Simulation summary

hybrid DFT (HSE06) predicts that Ga<sub>3</sub>AlP<sub>2</sub>As<sub>2</sub> [Fmm2] ((100) in-plane biaxial strain of +0.5%) has a calculated minimum direct band gap of 2.094 eV, an energy difference ΔE with respect to the unstrained lattice of 0.483 meV per atom and an average of the two in-plane principal stresses (tension taken as positive) of 0.882 GPa.

r²SCAN+rVV10 gives YTaGa [P4/nmm] a volume per atom of 21.5 Å³ per atom.